r2SCAN gives ordered BeGe0.5Si0.5N2 in I-42m, no. 121 a formation enthalpy of -1.1 eV per atom.

r2SCAN predicts that GdScTeO6 in P321 has a formation enthalpy of -2.7 eV per atom.

r2SCAN predicts that InZn4Mg11S16 in I-42m, no. 121 has a formation enthalpy of -1.4 eV per atom.

r2SCAN gives Hf5MgN6 in C2/m, no. 12 a formation enthalpy of -1.8 eV per atom.

r2SCAN+U predicts that PtNiBa2O6 in P2_1/m, no. 11 (no spin) has a formation enthalpy of -1.8 eV per atom.

r2SCAN+rVV10 predicts that Cd7(BF4)2S6 in P1 (no spin) has a formation enthalpy of -1.8 eV per atom.

r2SCANh gives W8Sr24PN31 in Cm, no. 8 a formation enthalpy of -1.1 eV per atom.

r2SCAN gives Ti2GeO6 in I4/m, no. 87 a formation enthalpy of -2.8 eV per atom.

HSEsol predicts that Zn15MnGe16As24P8 in P1, no. 1 has a formation enthalpy of -0.2 eV per atom.

r2SCAN predicts that HfGe2 in P4/nmm has a formation enthalpy of -0.3 eV per atom.

r2SCAN gives lutetium oxide hydroxide (LuO(OH)) in I4/m, no. 87 a formation enthalpy of -2.8 eV per atom.

r2SCAN+rVV10 gives Li4Rh4Pd4Pt4Ge3Si3 in C2/m a formation enthalpy of -0.7 eV per atom.